First-principles data

compound & symmetry & method & result \\
\hline
TiMo$_{15}$ & Cmmm, No. 65 & r2SCAN & absorption of a small sphere in water (400 to 700 nm) 9.4 μm²/μm³; absorption of a small sphere in water (700 to 1350 nm) 4.0 μm²/μm³ \\
LaSe$_{2}$F & C2/m, No. 12 & r²SCAN shifted to the HSE06 gap & refractive index at long wavelengths 2.57; electronic permittivity 6.62; refractive index at 589 nm 2.89; birefringence at long wavelengths 0.444; birefringence at 589 nm 0.747; onset of direct absorption at 1 per μm 1.99 eV \\
La$_{4}$ON$_{3}$ & Pm-3m, No. 221 & r2SCAN & states at the Fermi level 0.20 per eV per atom \\
Nb$_{5}$Al$_{3}$ & I4/mcm, No. 140 & r2SCAN & elastic constant (C11) 313 GPa; elastic constant (C12) 83.2 GPa; elastic constant (C13) 96.5 GPa; elastic constant (C33) 295 GPa; elastic constant (C44) 34.2 GPa; elastic constant (C66) 94.7 GPa \\
Ba2Mn2OSe2F2 & I4/mmm & r2SCAN & hole mass (in the ab plane) 1.7 m_e \\
PtAl2Br4Cl4 & C2/m & r²SCAN+rVV10 shifted to the HSE06 gap & refractive index at 589 nm (at 34° from c) 1.72; refractive index at 589 nm (along b) 1.89; refractive index at 589 nm (at 38° from a) 1.98 \\
Y$_{2}$Co$_{3}$Si$_{5}$ & Ibam, No. 72 & r2SCAN & magnetisation 0.048 T; spin polarisation at Fermi level -8 % \\
ScGeO & P4/nmm, No. 129 & r2SCAN & colour CIELAB (L*) 81; colour CIELAB (a*) -1; colour CIELAB (b*) -1; colour CIELAB (C*) 1 \\